DFT results

Q: What does HSE06@PBE give for an α-GeTe(11-20) slab (10.4-Å-thick slab)?
A: The electron affinity is 3.98 eV.
Measurements on GeTe (R3m) find an electron affinity of 4.2 eV (2e+20 carriers per cm³, from Al-Al2O3-GeTe junction, tunnelling).

Task: estimate the DFT (PBE) result for Bi replacing Nb in a sheet of NbSe₂ (14.3% Bi doping).
Answer: density of states within about 0.4 eV of the Fermi level 0.515 states/eV per atom

Task: estimate the DFT (PBE) result for the (11-20) surface of HfMoN2 (space group P-6m2) (7.2 Å film) (remark: doubtful: it includes the strain energy of another functional's geometry).
Answer: surface energy 1.12 J/m2

Q: What does DFT (PBEsol) give for ordered CsPbBr₀.₅Cl₂.₅ (space group I4/mmm, #139)?
A: The density is 4.313 g/cm³, the mean distance to the nearest neighbour is 3.049 Å, the lattice constant a is 7.926 Å, the lattice constant c is 11.49 Å, the mean distance from Br to its 2 nearest neighbours is 2.936 Å and the mean distance from Cl to its 2 nearest neighbours is 2.804 Å.

Task: estimate the SevenNet-0+D3(BJ) (machine-learned potential) result for Al₂MgH₈ (space group P-3m1, #164).
Answer: volume 11.6 Å³/atom

Q: What does DFT (PBE) give for Au₃Pd (space group C2/m, #12)?
A: The volume is 17.2 Å³/atom.

Task: estimate the r2SCAN meta-GGA result for a neutral Ir vacancy (site 3 of 4) in Ir7Pt (space group Cmmm) (32-atom cell, Ir-rich).
Answer: formation energy 1.55 eV

Task: estimate the DFT (PBE) result for In₃AsP₂ (space group P4mm, #99).
Answer: lattice constant a 3.996 Å, lattice constant c 8.595 Å, density 5.823 g/cm³, mean distance to the nearest neighbour 2.617 Å and mean distance from In to its 6 nearest neighbours 2.895 Å

Task: estimate the DFT (PBE) result for the (0001) surface of A-type Lu2O3 (space group P-3m1) (17.3 Å film).
Answer: ionization potential 6.59 eV

Q: What does MACE-MPA-0+D3(BJ) (machine-learned potential) give for the neutral Se vacancy (site 1 of 5) in ordered InSe₀.₆₂₅S₀.₃₇₅ (space group Pm, #6) (supercell size: 32 atoms, reference: pure elements)?
A: The formation energy is 2.41 eV.

Task: estimate the DFT (PBEsol) result for the (001) surface of Te (space group Pm-3m) (16.0 Å film) (remark: doubtful: it includes the strain energy of another functional's geometry).
Answer: surface energy 0.32 J/m2

Task: estimate the DFT (PBEsol) result for a clinopyroxene MgGeO₃(001) slab (10.2-Å-thick slab).
Answer: ionization potential 6.35 eV

Task: estimate the HSE06@PBE result for an ordered Hg₀.₅Zn₀.₅S(11-20) slab (space group P3m1, #156) (7.9-Å-thick slab).
Answer: calculated smallest direct gap 2.511 eV

Q: What does DFT (PBEsol) give for a neutral Ge-on-Sr antisite in BaSrGe2O6 (space group P4/mmm) (40-atom cell) (remark: doubtful)?
A: The density of states within about 0.4 eV of the Fermi level is 0.032 states/eV per atom.

Q: What does DFT (PBEsol) give for a (101) film of Al2Cu (about 8 Å thick, with Ru for the outermost Cu)?
A: The work function is 4.71 eV.

Task: estimate the DFT (PBE) result for the (100) surface of K2S3 (space group Cmc21) (3.7 Å film).
Answer: electron affinity 3.01 eV

Q: What does DFT (PBE) give for the neutral Se vacancy in MnSe (space group R-3m, #166) (28-atom supercell)?
A: The net spin moment of the cell is 0.000 μB and the largest spin moment on one atom is 4.040 μB.

Task: estimate the MACE-MPA-0 (machine-learned potential) result for neutral B at an interstitial site in CoTiGe (space group P31m, #157) (supercell size: 27 atoms, reference: pure elements).
Answer: formation energy 1.47 eV

Task: estimate the DFT (PBE) result for Si replacing Al in ordered CuGa₀.₅Al₀.₅S₂ (space group I-4, #82) (on 1 of 4 sublattice sites).
Answer: substitution energy 2.81 eV

Task: estimate the DFT (PBEsol) result for a Ti₂C(11-20) slab (space group R-3m, #166) (6.2-Å-thick slab).
Answer: density of states within about 0.2 eV of the Fermi level 1.212 states/eV per atom

Q: What does DFT (PBE) give for the neutral Ta vacancy in TaZrC₂ (space group R-3m, #166) (supercell size: 28 atoms, reference: pure elements)?
A: The formation energy is 6.32 eV.

Q: What does DFT (PBEsol) give for a VTaN₂(100) slab (space group Imm2, #44) (5.7-Å-thick slab)?
A: The work function is 4.28 eV.

Task: estimate the DFT (PBE) result for CuPt-ordered InP₀.₅As₀.₅ (remark: doubtful: so small a gap may close between the k-points).
Answer: calculated band gap 0.07 eV

Q: What does DFT (PBE) give for a BiIn(110) slab (space group F-43m, #216) (9.7-Å-thick slab)?
A: The surface energy is 0.25 J/m2.